DFT results

[BLYP] InHf2S (R3m), at the lattice parameters of Ti2InS: density of states N(E) averaged over approximately E_F ± 0.2 eV = 0.465 states/eV per atom, average Fermi velocity = 4.439 10⁵ m/s
[DFT-PBEsol] Ti4C3 (R3m), on the lattice of Mo4C3: density of states N(E) averaged over approximately E_F ± 0.2 eV = 0.455 states/eV per atom
[HSEsol] InAu2Mg4 (R-3m) (remark: doubtful: the k-mesh, or the interpolation on it, may be too coarse): density of states N(E) averaged over approximately E_F ± 0.2 eV = 0.326 states/eV per atom
[DFT-PBEsol] Al4Cu3Ru (Cmmm): density of states N(E) averaged over approximately E_F ± 0.2 eV = 0.331 states/eV per atom, G_H = 67.98 GPa, VRH Young's modulus = 177.7 GPa, Poisson's ratio (Voigt–Reuss–Hill average) = 0.307, longitudinal sound velocity v_l (polycrystalline) = 6.165 km/s, transverse sound velocity v_t of the polycrystalline aggregate = 3.255 km/s
[HSEsol] Ta2WMo (F-43m): density of states N(E) averaged over approximately E_F ± 0.2 eV = 0.633 states/eV per atom, average Fermi velocity = 7.673 10⁵ m/s
[DFT-HSE06] DyMn2GeSi (I4mm): density of states N(E) averaged over approximately E_F ± 0.2 eV = 0.232 states/eV per atom, spin polarization P close to the Fermi level = -29.87 %, highest spin moment of any atom = 5.001 μ_B
[SOGGA] TaZr2N3 (Immm): density of states N(E) averaged over approximately E_F ± 0.2 eV = 0.341 states/eV per atom
[OFR2] Nb6PtSn (Pm-3): density of states N(E) averaged over approximately E_F ± 0.2 eV = 1.454 states/eV per atom
[vdW-DF-C09] AlZn2PdY4 (R-3m): density of states N(E) averaged over approximately E_F ± 0.2 eV = 0.656 states/eV per atom
[MVS] AlGa3NAs3 (Pmm2): density of states N(E) averaged over approximately E_F ± 0.2 eV = 0.011 states/eV per atom
[HSEsol] RhNb3 (Fm-3m): density of states N(E) averaged over approximately E_F ± 0.2 eV = 0.475 states/eV per atom, average Fermi velocity = 3.826 10⁵ m/s
[DFT-PBEsol] Cu2ScMg (Fm-3m), (111) plane strained biaxially by -2%: density of states N(E) averaged over approximately E_F ± 0.2 eV = 0.673 states/eV per atom, average Fermi velocity = 4.887 10⁵ m/s, E_strain = 7.637 meV per atom, average in-plane normal stress (+ tensile, − compressive) = -3.964 GPa
[DFT-HSE06] WSi2C3 (Imm2), +1.5% uniaxial strain along [001]: density of states N(E) averaged over approximately E_F ± 0.2 eV = 0.219 states/eV per atom, E_strain = 2.056 meV per atom, uniaxial stress (tension positive) = 3.948 GPa
[DFT-PBEsol] PdZr8 (I4/mmm), at the lattice parameters of Ta8Pd: density of states N(E) averaged over approximately E_F ± 0.2 eV = 1.268 states/eV per atom
[r2SCAN+SOC] Ga2Zn2Y (I4/mmm), P = 1.5 GPa: density of states N(E) averaged over approximately E_F ± 0.2 eV = 0.232 states/eV per atom
[r2SCAN+D3(BJ)-ATM] TaV (Cmmm), at the lattice parameters of VMo: density of states N(E) averaged over approximately E_F ± 0.2 eV = 1.450 states/eV per atom, average Fermi velocity = 4.536 10⁵ m/s, isotropically averaged Drude plasma energy = 8.522 eV, (ρλ)_avg over directions = 3.783 10⁻¹⁶ Ω m²
[DFT-r2SCAN] ScCa2C3 (Immm): density of states N(E) averaged over approximately E_F ± 0.2 eV = 0.316 states/eV per atom, isotropically averaged Drude plasma energy = 3.134 eV, (ρλ)_avg over directions = 23.88 10⁻¹⁶ Ω m²
[DFT-HSE06] InLaGe (C2/m): density of states N(E) averaged over approximately E_F ± 0.2 eV = 0.243 states/eV per atom
[r2SCAN+D3(BJ)] TiZrTe4 (P2/m), sheared by +3.6% between the [010] and [100] axes (remark: doubtful): density of states N(E) averaged over approximately E_F ± 0.2 eV = 0.304 states/eV per atom
[DFT-PBEsol] Zn2AgMg (I4/mmm): density of states N(E) averaged over approximately E_F ± 0.2 eV = 0.255 states/eV per atom, average Fermi velocity = 10.36 10⁵ m/s, G_H = 28.16 GPa, VRH Young's modulus = 75.66 GPa, elastic constant C11 = 103.0 GPa, elastic constant C12 = 69.82 GPa
[optB88-vdW] AuAg2MgBa (Imm2): density of states N(E) averaged over approximately E_F ± 0.2 eV = 0.438 states/eV per atom
[optB88-vdW] VIr3 (Pm-3m): density of states N(E) averaged over approximately E_F ± 0.2 eV = 0.566 states/eV per atom, average Fermi velocity = 4.731 10⁵ m/s
[DFT-PBEsol] WVTaSi6 (Fmm2): density of states N(E) averaged over approximately E_F ± 0.2 eV = 0.304 states/eV per atom, G_H = 163.0 GPa, VRH Young's modulus = 385.4 GPa, Poisson's ratio (Voigt–Reuss–Hill average) = 0.182, longitudinal sound velocity v_l (polycrystalline) = 7.238 km/s, transverse sound velocity v_t of the polycrystalline aggregate = 4.513 km/s
[r2SCAN-L] Ag3P (silver phosphide) (Pmmn): density of states N(E) averaged over approximately E_F ± 0.2 eV = 0.186 states/eV per atom
[DFT (LDA)] IrO2 (P42/mnm), +1% uniaxial strain along [110]: density of states N(E) averaged over approximately E_F ± 0.2 eV = 0.474 states/eV per atom, E_strain = 1.467 meV per atom, uniaxial stress (tension positive) = 4.774 GPa
[MS2] LaAu2Sn2 (I4/mmm), on the lattice of LaAu2Ge2: density of states N(E) averaged over approximately E_F ± 0.2 eV = 0.275 states/eV per atom
[optB86b-vdW] Nb3Ta (P4/nmm), at the lattice parameters of TaW3: density of states N(E) averaged over approximately E_F ± 0.2 eV = 1.387 states/eV per atom
[DFT-HSE06] HfC2 (P6/mmm): density of states N(E) averaged over approximately E_F ± 0.2 eV = 0.229 states/eV per atom, average Fermi velocity = 10.25 10⁵ m/s
[DFT-r2SCAN] WVP2 (P-3m1): density of states N(E) averaged over approximately E_F ± 0.2 eV = 0.431 states/eV per atom, average Fermi velocity = 4.182 10⁵ m/s, isotropically averaged Drude plasma energy = 4.196 eV, ab-plane unscreened plasma frequency = 3.823 eV, c-axis Drude plasma frequency = 4.858 eV, (ρλ)_avg over directions = 13.24 10⁻¹⁶ Ω m²
[DFT (LDA)] Cu3C (P6322): density of states N(E) averaged over approximately E_F ± 0.2 eV = 0.655 states/eV per atom
[DFT (LDA)] MoV2S6 (R-3), +0.8% uniaxial strain along [11-20]: density of states N(E) averaged over approximately E_F ± 0.2 eV = 0.569 states/eV per atom, E_strain = 0.765 meV per atom, uniaxial stress (tension positive) = 1.476 GPa
[DFT-PBEsol] Ti4CN3 (I4/mmm): density of states N(E) averaged over approximately E_F ± 0.2 eV = 0.342 states/eV per atom, G_H = 207.8 GPa, VRH Young's modulus = 504.0 GPa, elastic constant C11 = 623.8 GPa, elastic constant C12 = 139.2 GPa, elastic constant C13 = 127.8 GPa